formula & symmetry & theory & result \\
\hline
CsF$_{8}$K$_{2}$U & I4/mmm & r2SCAN+U & saturation magnetic polarisation J$_{s}$ 0.052 T \\
Cl$_{6}$NaO$_{2}$W$_{2}$ & Imm2 & r2SCAN+U+rVV10 & saturation magnetic polarisation J$_{s}$ 0.004 T; spin polarization of the density of states at the Fermi level 44 % \\
Fe$_{8}$Mg$_{3}$Zr & R3m & DFT (r2SCAN) & saturation magnetic polarisation J$_{s}$ 1.21 T; spin polarization of the density of states at the Fermi level -55 % \\
Mn$_{2}$Si & P$\bar{6}$2m & DFT (r2SCAN) & saturation magnetic polarisation J$_{s}$ 1.79 T; spin polarization of the density of states at the Fermi level -35 % \\
C$_{28}$H$_{30}$N$_{4}$NiO$_{8}$ & P$\bar{1}$ & r2SCAN+rVV10 & saturation magnetic polarisation J$_{s}$ 0.035 T \\
AuGa$_{2}$NiRh$_{4}$ & P4/mmm & DFT (r2SCAN) & saturation magnetic polarisation J$_{s}$ 0.30 T; spin polarization of the density of states at the Fermi level -63 % \\
Ni14PtCu & Amm2 & DFT (r2SCAN) & saturation magnetic polarisation J$_{s}$ 0.68 T; spin polarization of the density of states at the Fermi level -73 % \\
Li$_{4}$MgNi$_{3}$O$_{8}$ & P2/c & r2SCAN+U & saturation magnetic polarisation J$_{s}$ 0.17 T \\
Na2PuO2Cl4 & C2/m & DFT (r2SCAN) & saturation magnetic polarisation J$_{s}$ 0.11 T \\
AuLa$_{2}$NNi & P4/mmm & DFT (r2SCAN) & saturation magnetic polarisation J$_{s}$ 0.091 T; spin polarization of the density of states at the Fermi level -24 % \\
AmFrLiO$_{3}$ & Cmcm & DFT (r2SCAN) & saturation magnetic polarisation J$_{s}$ 0.55 T; spin polarization of the density of states at the Fermi level 100 % \\
C$_{6}$H$_{20}$CuNiO$_{16}$ & P$\bar{1}$ & r2SCAN+U+rVV10 & saturation magnetic polarisation J$_{s}$ 0.098 T \\